First-principles data

Within hybrid DFT (HSE06), CuAl3As2Te2 (P-4m2) is found to have a m_e* of 0.39 m₀.